{"formula": "LaY2In", "sg": "Imm2", "xc": "r2SCAN", "σ_abs/V for a small spherical nanoparticle in water at λ = 400–700 nm [μm²/μm³]": 18, "σ_abs/V for a small spherical nanoparticle in water at λ = 700–1350 nm [μm²/μm³]": 6.0}
{"formula": "YbRh6As4", "sg": "P-6m2", "xc": "r2SCAN", "magnetic moment per atom [μ_B/atom]": 0.01}